TaZr₃Y₃N₈ (space group R3̄m) by r2SCAN+rVV10 => electronic density of states near the Fermi level (within about 0.4 eV) 0.155 states/eV per atom